Formula & Symmetry & Case & Theory & avg. distance from Al to its 8 NNs [Å] \\
\hline
AlFePRu & Pmm2 & 1 + 1 superlattice & DFT-PBEsol & 2.537 \\
AlGa & Amm2 & 1 + 1 superlattice & DFT-r2SCAN & 2.771 \\